{"compound": "ScNbO4", "space_group": "C2/c", "method": "WC", "remark": "doubtful: it includes the strain energy of another functional's geometry", "ΔE relative to P-4m2 [meV/atom]": -87.09}